First-principles data

With PBEsol on HSE06 geometries, we obtain for the N_i–Al_Ga complex in hexagonal GaN (charge 0, spin 1/2, about C1 symmetry, nucleus: Ga with 4 N at 1.91 to 1.96 Å, 4.42 Å from the atom with the most spin) (remark: the isotropic part lacks core polarization) a ⁶⁹Ga isotropic hyperfine coupling of 18.7 MHz and a dipolar hyperfine coupling T(⁶⁹Ga) (A∥ = A_iso + 2T) of 1.78 MHz.
With DD-PBE0 on HSE06 geometries, we obtain for Fe on Ga's site in β-Ga2O3 in C2/m (charge +1, spin 2, on the Ga site with 6 O at a mean 2.00 Å, about C1 symmetry, nucleus: Ga with 4 O at 1.82 to 1.90 Å, 3.32 Å from the atom with the most spin) (remark: the ground state is unsure; the isotropic part lacks core polarization) a ⁶⁹Ga isotropic hyperfine coupling of 8.59 MHz and a dipolar hyperfine coupling T(⁶⁹Ga) (A∥ = A_iso + 2T) of 0.84 MHz.